Ti5Si3 (P63/mcm), Au on Ti's site, the lowest of the inequivalent sites by DFT (r2SCAN) → local magnetic moment on Au 0.0 μB, relaxation volume -0.4 Å^3, d<sub>min</sub>(Au-Si) 2.55 angstrom, d<sub>min</sub>(Au-Ti) 3.04 angstrom
gas-phase protolysis Cu(iPr-amd) + HCOOH → Cu(HCOO) + HiPr-amd, HiPr-amd: N,N'-diisopropylacetamidine, iPr-amd: N,N'-diisopropylacetamidinate by ωB97X-D3(BJ) → entropy change of the reaction at 298 K and 1 bar 4.1 J/(mol K), ZPE contribution to the enthalpy of reaction 2.3 kJ mol⁻¹
In-Ga-Zn oxide (amorphous, 1:1:4 metal atomic ratio), O atom (neighbours Ga at 1.82 Å (which has 4 O), Zn at 1.96 Å (3 O), In at 2.15 Å (5 O); 2.82 Å from the defect) at interstitial H (charge 0; as H on metal; nearest metals Zn at 1.7 Å, Zn at 1.7 Å, Zn at 3.3 Å, Ga at 3.4 Å and In at 3.5 Å) by HSE06 on r2SCAN geometries (remark: a learned potential made the glass; the structure isn't a minimum in HSE06; this form is never the stable one in HSE06) → ¹⁷O Fermi contact term -6.8 MHz, principal ¹⁷O HFCC (smallest in magnitude) 5.1 MHz, principal value of A(¹⁷O) with the second-largest magnitude 5.3 MHz, ¹⁷O hyperfine principal value (largest in magnitude) -30.7 MHz
NH<sub>3</sub> adsorbed on a freestanding MoS<sub>2</sub> monolayer with one S vacancy per 16 top-layer S sites, adsorbed without dissociation, 0.72/nm² by r2SCAN+rVV10 (remark: not checked against measurements) → adsorption energy E<sub>ads</sub> (negative = exothermic) -0.28 eV
substrate-free 1L 2H-MoTe<sub>2</sub> containing an intralayer Te interstitial by r2SCAN+rVV10 (remark: the same atoms are lower as another defect; such values missed their lab check) → trap level E<sub>t</sub> − E<sub>v</sub> (+/0) 0.31 eV, trap depth E<sub>c</sub> − E<sub>t</sub> (+/0) 0.86 eV, CTL (+1/0) w.r.t. vacuum -4.76 eV, trap level E<sub>t</sub> − E<sub>v</sub> (0/-) 1.12 eV, trap depth E<sub>c</sub> − E<sub>t</sub> (0/-) 0.05 eV, CTL (0/-1) w.r.t. vacuum -3.95 eV
amorphous InGaZnO<sub>4</sub> (a-InGaZnO<sub>4</sub>), Ga atom (bonded to 4 O; 3.47 Å from the defect) at an O vacancy holding one H (charge +1; as H on metal; the missing O was bonded to 3 In and 1 Ga; nearest metals In at 2.2 Å, Ga at 2.3 Å, In at 2.3 Å, In at 2.7 Å and Ga at 3.6 Å) by DFT (r2SCAN) (remark: not checked against measurements; a learned potential made the glass; without the cell's charged background, about 0.2 eV higher per unit of positive charge; with the core hole its sign may differ) → initial-state Ga 1s core-level shift (CLS) from the mean Ga binding energy in the defect-free film -0.35 eV, initial-state chemical shift of the Ga 1s XPS binding energy from the same atom's defect-free value -0.09 eV
ligand-exchange intermediate for TaBr<sub>5</sub>(g) + Al(CH<sub>3</sub>)<sub>2</sub>Cl(g) → TaBr<sub>4</sub>Cl(g) + Al(CH<sub>3</sub>)<sub>2</sub>Br(g), total spin 0, having both the existing and the new bonds by ωB97X-D3(BJ) → distance between the Al and Br atoms that become bonded in the reaction 2.45 angstrom, Al-Br Mayer bond order (bond formed by the reaction) 0.57
atomic nitrogen (one atom) on free-standing pristine ML 1H-WS<sub>2</sub> by HSE06-D3(BJ) on r2SCAN+rVV10 geometries (remark: r2SCAN+rVV10 missed the one such barrier measured; bonds of the sheet break open; a trap on the path costs more to leave; the atom probably desorbs more easily than it passes; partly strain, at r2SCAN+rVV10's lattice constant) → permeation barrier across the sheet relative to the landing site 1.34 eV
aqueous conversion of [MoF4(OH)2]²⁻ (octahedral, triplet) to [MoOF4(H2O)]²⁻ (octahedral, singlet), any H2O consumed or released counted as liquid water by ωB97M-V/SMD//B3LYP-D4 with no outer waters (remark: not checked against measurements) → ΔG° at 25 °C 67.6 kJ mol⁻¹
*CH<sub>2</sub>CHCCH<sub>2</sub> + *O → *CH<sub>2</sub>CCHCH + *OH on Rh(111) by optB88-vdW//rev-vdW-DF2 (remark: the same calculation in rev-vdW-DF2 missed its lab check) → activation energy relative to the separately adsorbed reactants 1.57 eV
In-Ga-Zn oxide (amorphous, 5:1:6 metal atomic ratio), O atom (bonded to 2 In and 1 Zn; to 2 In and 2 Zn without the defect; 3.51 Å from the defect) at interstitial H (charge -1; as a hydroxyl; nearest metals In at 2.6 Å, In at 2.7 Å, In at 2.7 Å, Zn at 2.8 Å and Ga at 2.9 Å) by LAK on r2SCAN geometries (remark: such values missed their lab check; a learned potential made the glass; metals trap two of the electrons, and in HSE06 such forms are almost never as stable as charge +1; includes a lasting rearrangement of the glass) → C_Q(¹⁷O) 3.66 MHz
tetragonal (P42/nmc) Hf0.5Zr0.5O2 with Ga on 12.5% of the cation sites and compensating vacancies on 3.12% of the O sites, clamped to the polar phase's (111) plane at 0% biaxial strain, in its own lowest orientation, one quasi-random Hf14Zr14Ga4O62 cell by DFT-LDA (remark: the same calculation in r2SCAN+rVV10 missed its lab check; the tetragonal cell is distorted, and is tetragonal only on average; linear only in small fields) → mean static relative permittivity at constant strain 29.0, clamped out-of-plane static dielectric constant, with the fourfold axis tilted about 55° from the normal 33.4, minimum principal static dielectric constant (clamped, constant strain) 23.5, intermediate principal static dielectric constant (strain-clamped) 29.1, greatest principal value of the static relative permittivity tensor at zero strain change 34.6
In-Ga-Zn oxide (amorphous, 4:2:3 metal atomic ratio), O atom (bonded to 2 In, 1 Ga and 1 Zn; 2.79 Å from the defect) at interstitial H (charge +1; as a hydroxyl; nearest metals Ga at 2.3 Å, Zn at 2.4 Å, Ga at 2.8 Å, In at 3.1 Å and Zn at 3.2 Å) by DFT (r2SCAN) (remark: not checked against measurements; a learned potential made the glass; without the cell's charged background, about 0.2 eV higher per unit of positive charge; with the core hole its sign may differ) → initial-state O 1s core-level shift (CLS) from the mean O binding energy in the defect-free film 0.12 eV, initial-state chemical shift of the O 1s XPS binding energy from the same atom's defect-free value -0.15 eV
methylated amorphous SiO2 (a model of SiOCH), with 2.8 Si-CH3 and 1.4 OH per nm², reaction O-H* + HfCl4 → O-HfCl3* + HCl, 1.45 nm² cell by ωB97M-V//r2SCAN+rVV10 (remark: not checked against measurements; one patch of a glass that a learned potential made; the slab may have a lower form) → reaction energy to the adsorbed products, relative to the separated reactants -0.60 eV, reaction energy from the separated reactants to the separated products -0.25 eV, energy of the separated products relative to the separated reactants, with surface annealing -0.36 eV, E<sub>des</sub> of the gaseous product 0.35 eV
reaction AlH<sub>2</sub>Br⁺(g) → AlHBr(g) + H⁺(g) by ωB97M-V//ωB97X-D3(BJ) (remark: not checked against measurements) → reaction energy for dissociation at 0 K 6.65 eV
clean Mo(110), F atom (bonded to 3 Mo of the surface; one of 3 alike) of the adsorbed product of the step WF4* → WF3* + F* (earlier: WF6 dissociates at its bond to F, then the fragment gives F to the face), areal coverage of 0.89 per square nanometer by PBEsol ΔSCF on r2SCAN+rVV10 geometries (remark: its lab check passed, but had no case like this; the product may have lower forms) → binding energy of the F 1s photoemission line (zero at the Fermi level, calibrated using one measured line) 684.67 eV
gaseous Hf(NMe2)4⁻, doublet, anion of: tetrakis(dimethylamido)hafnium (TDMAH) by ωB97X-D3(BJ) (remark: the ion is at best metastable) → Hirshfeld charge q(Hf) 0.49 e, min. Hirshfeld charge, single NMe2 ligand -0.42 e, most positive Hirshfeld partial charge on a single N(CH3)2 ligand -0.33 e, Hirshfeld spin density on Hf 0.70, lowest integrated Hirshfeld spin density on a dimethylamido (NMe2) ligand 0.04, maximum Hirshfeld spin population (α − β) of one N(CH₃)₂ fragment 0.13
otherwise clean Si(001)-2×1, with its top two layers of Ge, reaction H* + H* → H2(g) (recombinative desorption) at neighbouring atoms of two dimers in one row (Ge-H and Ge-H), cell cross-section 2.36 nm² parallel to the surface by r2SCAN+rVV10 (remark: not checked against measurements; the reference surface relaxed to a lower form) → energy change of reaction, final state = separated products 0.95 eV, ΔE<sub>rxn</sub> (adsorbed products, before desorption) 0.87 eV, desorption energy of the gas-phase product 0.08 eV
wurtzite aluminium nitride (P6<sub>3</sub>mc), calcium hopping between interstitial positions, path: the lowest for long-range travel within one plane, charge +2 by DFT (r2SCAN) (remark: a rival form or path lies close; not checked against measurements) → migration energy E<sub>m</sub> at ΔV/V<sub>0</sub> = -1.5% (hydrostatic) 0.710 eV, migration energy E<sub>m</sub> at ΔV/V<sub>0</sub> = +1.5% (hydrostatic) 0.748 eV, diffusion barrier at -2% equibiaxial strain in the (001) plane 0.397 eV, diffusion barrier at +2% equibiaxial strain in the (001) plane 1.086 eV, diffusion barrier for the most favourable orientation under uniaxial [100] loading, strain -1% 0.669 eV, diffusion barrier for the most favourable orientation under uniaxial [100] loading, strain +1% 0.800 eV
heavily doped Si (Fd-3m) with C substituting for 0.781% of the host atoms (3.9×10²⁰ cm⁻³), periodic charge-neutral doping, pristine r2SCAN lattice constants, SOC not included by LAK on r2SCAN geometries (remark: not checked against measurements) → calculated intrinsic band gap of the host material 1.136 eV, energy separation of filled and empty bands in the doped crystal at the calculated k-points 1.129 eV
In-Ga-Zn oxide (amorphous, 1:4:1 metal atomic ratio), O atom (of those within 4 Å) whose 1s level changes most at an O vacancy holding one H (charge +1) by LAK ΔSCF on r2SCAN geometries (remark: not checked against measurements; a learned potential made the glass; some sites include a lasting rearrangement of the glass) → intersite spread in the chemical shift of the O 1s photoelectron binding energy (1σ, 6 sites) 0.44 eV
HF-assisted hydrolysis of the Si–N bond in the silicon nitride cluster model Si(NHSiH<sub>3</sub>)<sub>3</sub>-NH<sub>2</sub> in aqueous solution, 1 M etchant, 3 more waters treated explicitly, associative channel by r2SCAN-D4/SMD//B3LYP-D4 (remark: this method missed its lab check; in ωB97M-V/SMD it lies below a neighboring minimum, so is no barrier from that side) → ΔG of TS2 vs. separated reactants (Si–N cleavage, 25 °C) 5.0 kJ mol⁻¹
cobalt disilicide (Fm-3m), self-supporting film (orientation (111), thickness 3.07 nm), 30 atomic layers thick, terminated on each side by Si 0.77 Å above the next Co plane before relaxation, ordered top-side O adsorption at 8.2×10¹⁴ atoms/cm² by PBEsol on rescaled r2SCAN geometries (remark: this method missed its lab check on elements' work functions) → (Φ<sub>top</sub> + Φ<sub>bottom</sub>)/2 6.03 eV
Pca2₁ HfO<sub>2</sub> with 3.12% Sr on cation sites, compensated by vacancies on 1.56% of O sites, biaxially strained (-1%) (001) film, single Hf<sub>31</sub>SrO<sub>63</sub> SQS, coherent polarization reversal, O-crossing path through Pbcm (cation planes traversed) by DFT-LDA (remark: the same calculation in r2SCAN+rVV10 missed its lab check; real films switch at far lower fields) → E<sub>c</sub>,int from the path's maximum slope, forward direction 21.8 MV/cm, intrinsic coercive field from the maximum slope of the switching path, backward 20.9 MV/cm
In-Ga-Zn oxide (amorphous, 3:1:1 metal atomic ratio), O atom (bonded to 4 In at 2.08 to 2.57 Å), pristine structure from quench run 3 by LAK on r2SCAN geometries (remark: such values missed their lab check; a learned potential made the glass) → C_Q(¹⁷O) 2.50 MHz
Al(CH3)2 adsorbed on Al-terminated θ-CuAl2(001) precovered with 15.7 Al per nm², 1.46 nm² of surface per periodic cell by rev-vdW-DF2 → shortest bond from adsorbate Al to surface Al 2.74 angstrom, r(Al–C) within the adsorbate 1.98 angstrom, r(C–H) within the adsorbate 1.10 angstrom
gas-phase reaction TaCl4(NH2) → TaCl4 + NH2 by ωB97M(2)//PBE0-D3(BJ) (remark: not checked against measurements) → bond strength as the dissociation enthalpy at T = 298 K 360.4 kJ mol⁻¹
ordered Hf<sub>0.5</sub>Zr<sub>0.5</sub>O<sub>2</sub> (Pc), Vac<sub>Zr</sub> defect, net magnetization 1 μB (q = -1), 0 μB (q = -2) by DFT (r2SCAN) (remark: the host also self-traps holes; such energies were too low in their lab check) → vertical optical transition energy for hole ionization at q = -1 2.52 eV
interstitial H in a non-crystalline In-Ga-Zn mixed oxide (In:Ga:Zn = 1:1:2 by moles of metal), 162-atom model no. 5, E<sub>F</sub> = E<sub>CBM</sub>, chemical potential from ½H<sub>2</sub> by HISS (remark: a learned potential made the glass; the activation energy is too high, to judge by measurements) → sum of the lowest formation energy and the long-range migration barrier, charge +1 0.69 eV
gallium monoarsenide (F-43m), lattice As atom given an initial recoil energy, [0.17 -1 0.01] recoil in a 144-atom cell at 0 K, 4-fold Ga coordination, launched 48° from the vector to a bonded neighbour, initial line of flight passing 1.6 Å from the Ga atom 4.4 Å ahead by r2SCAN molecular dynamics (remark: not checked against measurements) → total formation energy of the relaxed defects left by a recoil of 15.7 eV 7.42 eV, total formation energy of the relaxed defects left by a recoil of 17.2 eV 7.30 eV
gaseous IrOI, name: iodooxoiridium by B2GP-PLYP-D3(BJ)//ωB97X-D3(BJ) (remark: not checked against measurements; a ground state's spin is unsure) → IE_v 9.44 eV, AIE 9.29 eV
unimolecular decomposition of IrO<sub>4</sub>(g) to IrO<sub>3</sub>(g) and O(g) by CCSD(T)//ωB97X-D3(BJ) (remark: not checked against measurements; some of this molecule's thresholds have a large triples correction; spin-contaminated) → 0 K bond dissociation energy 2.62 eV